{"compound": "Ba₂YO₃F", "space_group": "P4/nmm, no. 129", "method": "GGA-PBEsol", "electron effective mass [m0]": 0.70}
{"compound": "indium gallium aluminum sulfide In₂GaAlS₆", "space_group": "C2/c, no. 15", "method": "r2SCAN+rVV10", "electron effective mass [m0]": 0.66}
{"compound": "barium aluminum oxide BaAl₂O₄", "space_group": "P2₁/m, no. 11", "method": "LMBJ", "remark": "doubtful", "electron effective mass [m0]": 2.17}
{"compound": "Zr₂Sn₃S₇Se₃", "space_group": "Cm, no. 8", "method": "DFT-LDA", "electron effective mass [m0]": 0.84}
{"compound": "AgC₄N₃", "space_group": "Ima2, no. 46", "system": "freestanding sheet, layer count 1", "method": "r2SCAN+D3(BJ)", "remark": "doubtful", "electron effective mass [m0]": 2.88}
{"compound": "strontium gallium aluminum sulfide SrGaAlS₄", "space_group": "P4/nbm, no. 125", "method": "TM", "electron effective mass [m0]": 0.41}
{"compound": "strontium lead zirconium oxide SrPbZr₃O₈", "space_group": "Cm, no. 8", "method": "GGA-PBEsol", "electron effective mass [m0]": 1.66}
{"compound": "yttrium gallium copper oxide Y₃GaCu₄O₈", "space_group": "C2/m, no. 12", "method": "r²SCAN", "electron effective mass [m0]": 0.67}